DFT results

## PoSe2 (C2/m, no. 12)
r2SCAN+D3(BJ) results
wavenumber of the lowest-lying optical phonon at the Brillouin zone centre (negative if imaginary): 22.00 cm⁻¹

## AlPt2In (Pmm2)
BEEF-vdW results
wavenumber of the lowest-lying optical phonon at the Brillouin zone centre (negative if imaginary): 11.94 cm⁻¹

## CrSn4 (Im-3m, no. 229), constrained to the CrAl4 lattice
MACE-MPA-0 (machine-learned potential) results
wavenumber of the lowest-lying optical phonon at the Brillouin zone centre (negative if imaginary): -62.26 cm⁻¹

## SrCaAsI (R3m)
PBEsol results
wavenumber of the lowest-lying optical phonon at the Brillouin zone centre (negative if imaginary): 60.25 cm⁻¹
⟨ε_∞⟩: 6.415
average lattice thermal conductivity at 300 K: 1.595 W/m-K
lattice thermal conductivity κ_⊥ (normal to c) at 300 K: 1.861 W/m-K
lattice thermal conductivity in the c direction at 300 K: 1.064 W/m-K
average lattice thermal conductivity of the isotopically pure crystal at 300 K: 1.600 W/m-K

## WFe3Si2 (P4/mmm, no. 123), uniaxially strained by +1.5% along [100]
HSE06 results
wavenumber of the lowest-lying optical phonon at the Brillouin zone centre (negative if imaginary): 128.8 cm⁻¹

## TaPt2 (Cmcm), -1.5% uniaxial strain along [100]
r²SCAN results
wavenumber of the lowest-lying optical phonon at the Brillouin zone centre (negative if imaginary): 52.11 cm⁻¹

## CuAlSe2 (copper aluminum diselenide) (Pm, no. 6), 0.5 GPa
MACE-MPA-0+D3(BJ) (machine-learned potential) results
wavenumber of the lowest-lying optical phonon at the Brillouin zone centre (negative if imaginary): 62.56 cm⁻¹

## HfAuCd2 (F-43m, no. 216)
LDA results
wavenumber of the lowest-lying optical phonon at the Brillouin zone centre (negative if imaginary): 95.30 cm⁻¹

## La3Au3SbP2H3 (R3, no. 146)
HSE06 results
wavenumber of the lowest-lying optical phonon at the Brillouin zone centre (negative if imaginary): 55.14 cm⁻¹

## Ga2SiTe (I-42d)
r²SCAN results
wavenumber of the lowest-lying optical phonon at the Brillouin zone centre (negative if imaginary): 65.03 cm⁻¹
average lattice thermal conductivity at 300 K: 11.91 W/m-K
lattice thermal conductivity κ_⊥ (normal to c) at 300 K: 11.92 W/m-K

## SnGeSe4 (C2/m, no. 12), +1.5% (100) biaxial strain, out-of-plane dimension fixed
BEEF-vdW results
wavenumber of the lowest-lying optical phonon at the Brillouin zone centre (negative if imaginary): 65.07 cm⁻¹

## Sr2IrRuFe2Sn4 (C222, no. 21), constrained to the Sr2IrRuFe2Ge4 lattice
PBEsol results
wavenumber of the lowest-lying optical phonon at the Brillouin zone centre (negative if imaginary): -46.15 cm⁻¹